Simulation summary

transition-state theory on r2SCAN+rVV10 gives the reaction O-H* + TiBr4 → O-TiBr3* + HBr on methylated amorphous SiO2 (a model of SiOCH), with 2.8 Si-CH3 and 1.4 OH per nm² (1.45 nm² cell, gas at 10 Pa) (remark: not checked against measurements; one patch of a glass that a learned potential made; the slab may have a lower form) an E$_A$ (Arrhenius) for volatile product desorption at 250 °C of 0.22 eV, a log10 of the product desorption prefactor in s⁻¹ (250 °C) of 13.9 and a base-10 logarithm of the product desorption rate constant in s⁻¹ at 250 °C of 11.8.